At the PBEsol level, ZrGe2O6 (space group P-31m) (sheared by +2.25% between the [11-20] and [0001] axes) shows an energy relative to the unstrained cell of 2.398 meV/atom and a shear stress of 3.269 GPa. At the PBEsol level, brookite titania (space group Pbca) (sheared by +6.75% between the [100] and [001] axes) shows an energy relative to the unstrained cell of 15.72 meV/atom and a shear stress of 6.978 GPa. At the r²SCAN level, rock-salt calcium selenide (space group Fm-3m) (ε_[111] = +1.5%, uniaxial) shows an energy relative to the unstrained cell of 1.316 meV/atom and a uniaxial stress, positive in tension of 1.133 GPa. According to MACE-MPA-0 (machine-learned potential), InAl2N3 (space group P3m1) (ε_[0001] = -1.5%, uniaxial) has an energy relative to the unstrained cell of 2.885 meV/atom and a uniaxial stress, positive in tension of -4.999 GPa. According to MACE-MPA-0 (machine-learned potential), cobalt monoboride (space group Pnma) (sheared by +1.5% between the [001] and [010] axes) has an energy relative to the unstrained cell of 1.005 meV/atom and a shear stress of 2.763 GPa. According to PBEsol, HfTiSn2C4 (space group P3m1) (-1% biaxial strain parallel to (11-20)) has an energy relative to the unstrained cell of 2.471 meV/atom and a mean in-plane stress, positive in tension of -2.598 GPa. At the PBEsol level, Sn2SiGe5 (space group Cm) (+3% biaxial strain parallel to (001)) shows an energy relative to the unstrained cell of 15.52 meV/atom and a mean in-plane stress, positive in tension of 3.192 GPa. At the LDA level, Sb2Se2Te (space group R-3m) (ε_[0001] = -2%, uniaxial) shows an energy relative to the unstrained cell of 1.607 meV/atom and a uniaxial stress, positive in tension of -0.931 GPa. At the PET-OMat-S (machine-learned potential) level, Mg2OS (space group Pmmn) (+0.8% biaxial strain in the (001) plane) shows an energy relative to the unstrained cell of 1.097 meV/atom and a mean in-plane stress, positive in tension of 1.525 GPa. According to r2SCAN+D3(BJ), CdHg4SeTe4 (space group R3m) (+4.5% biaxial strain parallel to (11-20)) has an energy relative to the unstrained cell of 27.81 meV/atom and a mean in-plane stress, positive in tension of 2.921 GPa. At the r²SCAN level, LiScPb2O6 (space group R3) ([11-20] axis strained by +1.6%, remaining dimensions unchanged) shows an energy relative to the unstrained cell of 1.959 meV/atom and a uniaxial stress, positive in tension of 3.088 GPa. According to PBEsol, chalcopyrite CuBSe2 (+1.5% (001) biaxial strain, out-of-plane dimension fixed) has an energy relative to the unstrained cell of 5.147 meV/atom and a mean in-plane stress, positive in tension of 3.207 GPa.